Simulation summary

Within r2SCAN, Fe3As2O8 [P-1] (+1% biaxial strain parallel to (001)) is found to have a largest on-site spin moment of 3.486 Bohr magnetons, an E_strained − E_unstrained of 1.167 meV per atom and an avg. in-plane stress (+ = tension) of 1.563 GPa.
PdPt2CoGe4 [Pm] was studied in r2SCAN-L, where its theoretical band-gap energy equals 0.00 eV.